Simulation summary

| compound | space group | system | method | result | measured |
|---|---|---|---|---|---|
| cobalt niobate | P42/mnm, #136 | - | HSE06 | computed energy band gap 3.0 eV | - |
| A-type lanthanum oxide | - | F in an interstitial position (F_i) | the study of a defect (r2SCAN, against HSE06's band edges) | defect formation energy at mid-gap under the most favorable growth conditions 0.32 eV; ΔEf of the interstitial (EF at mid-gap, μ of the pure element) -3.50 eV | - |
| La2ScSi2 | P4/mbm, #127 | - | r2SCAN+rVV10 | modulus of rigidity 49 GPa; modulus of elasticity 120 GPa | - |
| BaLa5Se8 | I-4, #82 | - | r2SCAN+rVV10 | calculated density 6.34 g/cm³; energy above the lowest-energy combination of other phases 7 meV per atom; crystal binding energy relative to isolated atoms 5.56 eV atom⁻¹; DOS(EF) 0.65 per eV per atom | - |
| Tb2Ir2Hg | C2/c | (010) surface | GGA-PBEsol | γ_surf 1.3 J m⁻² | - |
| InSbBr6 | C2 | - | HSE06 | computed energy band gap 3.0 eV | - |
| Mg5NbRh6 | P-3m1, #164 | - | r²SCAN | modulus of rigidity 70 GPa; modulus of elasticity 181 GPa | - |
| Zr8C3N2 | C2/m, #12 | Ga in an interstitial position (Ga_i) | r²SCAN | Ga binding energy (one added atom) -1.34 eV; ΔV_rel(Ga_i) 17.6 Å³; total magnetic moment of the cell with one extra Ga atom relative to the pristine cell 0.00 Bohr magnetons | - |
| yttrium borate | Cmcm, #63 | - | r²SCAN | depth of the hole polaron level 2.09 eV; self-trapping energy of the hole polaron 0.64 eV; depth of the self-trapped hole level on O 2.09 eV | - |
| In7Te10 | R32 | Cd on In's site | the study of a defect (r2SCAN+rVV10, against HSE06's band edges) | defect formation energy at mid-gap under the most favorable growth conditions 0.41 eV | - |
| RbGe3As3 | Pnma, #62 | - | DD-r2SCANH with spin-orbit coupling | DD-r²SCANH direct–fundamental gap difference Eg,dir − Eg 0.04 eV | - |
| (100)-oriented Mn7ZnN2 surface | P4/mmm, #123 | - | r2SCAN+rVV10 | γ_surf 1.6 J m⁻² | - |
| CuV16Si7O56 | R-3, #148 | - | HSE06 | computed energy band gap 0.0 eV | - |
| (001)-oriented HfNbSi surface | P4/nmm, #129 | - | r²SCAN | γ_surf 2.5 J m⁻² | - |
| CaHg3Sn | I4mm | - | r²SCAN | calculated density 9.46 g/cm³; energy above the lowest-energy combination of other phases 126 meV per atom; crystal binding energy relative to isolated atoms 1.58 eV atom⁻¹; DOS(EF) 0.38 per eV per atom | - |
| SrMgF4 | P21 | - | r²SCAN | modulus of rigidity 37 GPa; modulus of elasticity 96 GPa | - |
| (10-17)-oriented Mg3MnNi8 surface | R3m, #160 | - | r²SCAN | γ_surf 1.9 J m⁻² | - |
| CrN2 | P63/mmc | - | r2SCANh | mean atomic volume 8 Å^3/atom | - |
| SiSeS | P21/c | - | DD-RSH-CAM | computed electronic band gap from the dielectric-dependent range-separated hybrid DD-RSH-CAM 4.21 eV | - |
| Cd2GeO4 | R-3 | - | r²SCAN | calculated density 5.76 g/cm³; energy above the lowest-energy combination of other phases 63 meV per atom; crystal binding energy relative to isolated atoms 3.99 eV atom⁻¹ | Cd2GeO4 (olivine, Pnma): density 6.4 g/cm³ (direct density measurement) |
| copper germanium telluride | Cc, #9 | - | r²SCAN | modulus of rigidity 26 GPa; modulus of elasticity 67 GPa | - |
| NbCoRu | P63/mmc, #194 | - | r²SCAN | calculated density 10.24 g/cm³; energy above the lowest-energy combination of other phases 36 meV per atom; crystal binding energy relative to isolated atoms 5.99 eV atom⁻¹; DOS(EF) 0.58 per eV per atom | - |
| spinel CdSc2Se4 | - | - | r2SCAN+rVV10 | calculated density 4.86 g/cm³; energy above the lowest-energy combination of other phases -3 meV per atom; crystal binding energy relative to isolated atoms 4.56 eV atom⁻¹ | - |
| Sc8C4N | R-3m, #166 | B in an interstitial position (B_i) | r²SCAN | B binding energy (one added atom) 0.23 eV; ΔV_rel(B_i) 6.1 Å³; total magnetic moment of the cell with one extra B atom relative to the pristine cell -3.21 Bohr magnetons | - |